At the r2SCAN+rVV10 level, the band of the O-H stretch of OH bonded to Si (one mode per cell) at the reacting site after the step Ta-O-H* + HfCl4 → Ta-O-HfCl3* + HCl (earlier: TaCl5 binds at O-H and loses Cl as HCl, then H2O replaces the grafted group's Cl with OH, releasing HCl (four times)) on α-cristobalite SiO2(101) surface with 4.9 single silanol groups per nm² (1.6 nm² cell) (remark: not checked against measurements; the product may have lower forms) shows an IR intensity per cell from the dynamic dipole normal to the surface of 3.6 km/mol.